compound  space group  case  functional  result
Ag4ZnCdO8  F-43m  on the lattice of Cu4ZnCdO8  r²SCAN  mean distance to the nearest neighbour 1.964 Å; mean distance from the Ag site to its 6 nearest neighbours 2.058 Å
NiSeS  P213  -  PBEsol  volume 15.3 Å³/atom
Hf2TaNiSi4  Pmm2  -  PBEsol  volume 15.3 Å³/atom
K4Cu2AsSb  Amm2  -  HSE06  theoretical smallest direct gap 1.903 eV; hole mass (harmonic mean over directions) 1.416 m_e
Mn3FeCo2Ni6  Pmm2  +2% biaxial strain in the (001) plane, other dimensions held  HISS  magnetic moment 1.84 μB/atom
TiMoRuIr5  Pmm2  -  r²SCAN  volume 14.4 Å³/atom
TaMo  C2/m  -  PET-OMAD-S (machine-learned potential)  volume 16.4 Å³/atom
TaW3Se8  P-6m2  +2% uniaxial strain along [11-20], other dimensions held  MVS  density of states within about 0.4 eV of the Fermi level 0.186 states/eV per atom
Li5NBr2  Immm  -  r²SCAN  electron effective mass 0.38 m_e
Mg2PN3  Cmc21  -2.4% uniaxial strain along [010]  revTPSS  theoretical smallest direct gap 4.484 eV
CoPt6Sn  P4/mmm  -  r²SCAN  formation energy -0.24 eV/atom
PuRh3  Pm-3m  +3% biaxial strain in the (110) plane  r²SCAN  density of states within about 0.2 eV of the Fermi level 2.642 states/eV per atom; mean Fermi velocity 1.586 10⁵ m/s; energy relative to the unstrained cell 27.85 meV/atom; mean in-plane stress, positive in tension 9.132 GPa